DFT results

[r2SCAN] tetragonal Al4AuFe3 [P4/mmm, No. 123]: reflectance dip wavelength = 400 nm, R_min at the reflectivity dip = 38 %
[HSE06] monoclinic InAtBr2 [C2/m, No. 12]: computed band gap = 2.32 eV
[r2SCAN+rVV10] La3Y2ScTe6 [C2/m]: reflectivity (450 nm) = 13 %, reflectivity (550 nm) = 18 %, reflectivity (633 nm) = 33 %, reflectivity (650 nm) = 35 %
[r2SCAN] monoclinic TcAlLi4O6 [C2, No. 5]: plasma energy = 0.22 eV, rms electron group velocity at E_F = 0.79 ×10⁵ m/s, ρ·λ = 801 ×10⁻¹⁶ Ω m², minimum plasma energy ħω_p = 0.19 eV, Drude plasma energy (maximum over directions) = 0.27 eV, product of bulk resistivity and mean free path (ρ_0λ) along the optimal axis = 581 ×10⁻¹⁶ Ω m²